First-principles data

methylated a-SiO₂ (SiOCH model) with 2.8 Si-CH₃ and 1.4 OH per nm², reaction O-H* + Zr(NMe2)4 → O-Zr(NMe2)3* + HNMe2 (Zr(NMe2)4 = tetrakis(dimethylamido)zirconium), surface cell area 1.45 nm², p = 10 Pa by transition-state theory on rev-vdW-DF2//r²SCAN+rVV10 (remark: not checked against measurements; an upper limit; one patch of a glass that a learned potential made; the slab may have a lower form) => Arrhenius activation energy of desorption of the gaseous product (250 °C) 0.51 eV, log10 of the rate constant of desorption of the gaseous product in s⁻¹ (250 °C) 12.6
amorphous Si3N4 with 4.3 NH2 and 4.3 NH per nm², reaction N-H* + HfCp2Me2 → N-Hf(C5H5)2Me* + CH4 (HfCp2Me2 = bis(cyclopentadienyl)dimethylhafnium), 1.16 nm² cell, gas at 10 Pa by transition-state theory on r²SCAN+rVV10 (remark: not checked against measurements; its edge-sharing tetrahedra may be unusually reactive; one patch of a glass that a learned potential made; the slab has a lower form) => Arrhenius activation energy of desorption of the gaseous product (250 °C) 0.09 eV, log10 of the prefactor of desorption of the gaseous product in s⁻¹ (250 °C) 13.5, log10 of the rate constant of desorption of the gaseous product in s⁻¹ (250 °C) 12.7
a-Al₂O₃ with a surface OH coverage of 7.2 per nm², reaction O-H* + MoOCl4 → O-MoOCl3* + HCl, surface cell area 1.11 nm², p = 10 Pa by transition-state theory on r²SCAN+rVV10 (remark: not checked against measurements; one patch of a glass that a learned potential made; other bonds change too; the slab has a lower form) => Arrhenius activation energy of desorption of the gaseous product (250 °C) 0.44 eV, log10 of the prefactor of desorption of the gaseous product in s⁻¹ (250 °C) 14.5, log10 of the rate constant of desorption of the gaseous product in s⁻¹ (250 °C) 10.2
a-HfO₂ with a surface OH coverage of 6.7 per nm², reaction O-H* + MoO2Cl2 → O-MoO2Cl* + HCl, surface cell area 1.19 nm², p = 10 Pa by transition-state theory on optB88-vdW//r²SCAN+rVV10 (remark: not checked against measurements; one patch of a glass that a learned potential made; with estimated vibrations) => Arrhenius activation energy of desorption of the gaseous product (250 °C) 0.29 eV, log10 of the rate constant of desorption of the gaseous product in s⁻¹ (250 °C) 13.0